DFT results

Task: estimate the TASK result for a Ga dangling bond (backed by three N) with added SH near the interface of Al2O3 on Al0.25Ga0.75N(0001) (interface 1 (Al2O3 on Ga-polar Al0.25Ga0.75N(0001)), 0.8 Å into the Al0.25Ga0.75N) (remark: one site in one model; the glass itself may hold the carrier; a lower structure may be missing; the passivant also bonds to other atoms; the passivant doesn't stay bonded at the defect; the defect moves or rebonds away from this site; a nearby site is lower; a lower state of another sort isn't counted; its depth differs with its charge; the same calculation in HSE06 missed its lab check).
Answer: transition level above valence band of Al0.25Ga0.75N (+1/0) 0.77 eV

Q: What does HSE06 hybrid DFT give for a Si dangling bond (backed by three N) with P in place of the Si near the interface of Si3N4 on the polar faces of Al0.25Ga0.75N (1.0 Å into the amorphous Si3N4 from interface 2, the N face, (000-1), of Al0.25Ga0.75N against Si3N4) (remark: one site in one model; the defect moves or rebonds away from this site; this method missed its lab check)?
A: The transition level above valence band of Al0.25Ga0.75N (+2/0) is 1.83 eV.

Task: estimate the HISS result for near-interface V_N, SiO2 on the polar faces of Al0.25Ga0.75N (0.7 Å into the Al0.25Ga0.75N from interface 2, the N face, (000-1), of Al0.25Ga0.75N against SiO2, at a site bonded to 1 Al + 2 Ga + 1 Si) (remark: one site in one model; the defect moves or rebonds away from this site; the same calculation in HSE06 missed its lab check).
Answer: transition level above valence band of Al0.25Ga0.75N (+1/0) 4.11 eV and transition level above valence band of Al0.25Ga0.75N (0/-1) 4.42 eV